{"formula": "ordered CdS0.5Se0.5", "sg": "P4/mmm, no. 123", "case": "neutral sulfur vacancy (VS), relative to the pure elements, supercell of 32 atoms", "xc": "DFT-PBE", "remark": "doubtful: it includes the strain energy of another functional's geometry", "defect formation energy [eV]": 1.90}
{"formula": "TaW2MoSi8", "sg": "P2/m, no. 10", "case": "neutral interstitial boron atom (B_{i}), relative to the pure elements, supercell of 24 atoms", "xc": "DFT-PBEsol", "remark": "doubtful: it includes the strain energy of another functional's geometry", "defect formation energy [eV]": 1.45}